unsupported (100) nanosheet comprising 6 cationic layers of antipolar Pbca-Hf0.5Zr0.5O2, indexed on a 10.0 × 5.2 × 5.1 Å cell, Hf and Zr in alternate planes, with 1 HF taken up on each face per 27 Å² cell; r²SCAN on r²SCAN+rVV10 geometries (remark: not checked against measurements; the bare film is only metastable); energy change from the bare film (per HF taken up, negative if favorable) -2.390 eV
a free-standing (001) film of 6 cation layers cut from antipolar orthorhombic (Pbca) HfO2, indexed on a 10.0 × 5.2 × 5.0 Å cell, with 2 × (O replaced by NH) on each face per 52 Å² cell; r²SCAN+rVV10 (remark: not checked against measurements; the bare film is only metastable); energy change from the bare film (per O replaced by NH, taking up NH3 and giving off H2O, negative if favorable) 0.665 eV